First-principles data

SG4 predicts that a neutral Tl interstitial in FrTl2In (space group P21/m) (32-atom cell, from the pure elements) (remark: doubtful: it includes the strain energy of another functional's geometry) has an energy of formation of 1.19 eV.